Q: What does DFT (PBE) give for TaCoTi (P3m1, trigonal)?
A: The heat of formation is 0.0 eV atom⁻¹.

Task: estimate the DFT (PBEsol) result for Co3PdFe2 (P3m1, trigonal).
Answer: heat of formation 0.1 eV atom⁻¹

Task: estimate the DFT (PBEsol) result for BaPbZrHfO6 (Pmmm).
Answer: heat of formation -3.0 eV atom⁻¹

Task: estimate the MACE-MPA-0 (machine-learned potential) result for Ni6BAs2 (P-62m, hexagonal).
Answer: heat of formation -0.3 eV atom⁻¹